First-principles data

At the r2SCAN level, GaPd$_{2}$La$_{2}$ (space group Immm, No. 71) shows a computed electronic band gap of 0.0 eV.
According to r2SCAN, Co$_{3}$P (space group I-4, No. 82) has a magnetic moment of 0.9 μB per atom.
According to r2SCAN, D022 Al$_{3}$Nb (space group I4/mmm, No. 139) has a minimum swap energy ΔE$_{swap}$ over pairs of unlike atoms of 4.22 eV.
According to r2SCAN, Sc$_{3}$N$_{2}$ (space group R-3m, No. 166) has a volumetric mass density of 3.80 g/cm³, a decomposition energy ΔE$_{d}$ (compound minus competing phases) of 24 meV/atom, an atomization energy per atom of 6.07 eV per atom and a DOS at the Fermi level of 0.51 per eV per atom.
At the r2SCAN level, the (01-12) surface of Mn2Co3Al (space group P-3m1) shows a WF of 4.6 eV.
At the DD-r2SCANH with spin-orbit coupling level, Cd$_{2}$Cu$_{2}$Ba$_{2}$S$_{5}$ (space group C2/m, No. 12) shows a DD-r2SCANH minimum direct gap minus fundamental gap of 0.00 eV.
At the r2SCAN level, Bi$_{2}$Si$_{3}$O$_{9}$ (space group P6$_{3}$/m, No. 176) shows a (∂E$_{g}$/∂T)_V at T ≈ 300 K (fixed cell, r²SCAN phonons) of -0.841 meV/K.
At the DD-r2SCANH with spin-orbit coupling level, Bi$_{2}$Ca$_{3}$Ge$_{3}$O$_{12}$ (space group Ia-3d, No. 230) shows a DD-r2SCANH minimum direct gap minus fundamental gap of 0.00 eV.